First-principles data

DFT-PBE predicts that the Nb2CN (1 0 0) surface [Imm2] (thickness t = 7.5 Å) has a mean distance to the closest neighbouring atom of 2.140 Å, a separation of the film's two opposite outermost atomic planes of 5.797 Å and a separation of the closest pair of atoms of 2.019 Å. PBE+D3(BJ) predicts that a sheet of CdCl2-type CdBr2 [R-3m] (1 layer) has a mean distance to the closest neighbouring atom of 2.797 Å, a thickness t measured between outermost atomic centres of 3.175 Å and an a-axis length of 3.989 Å.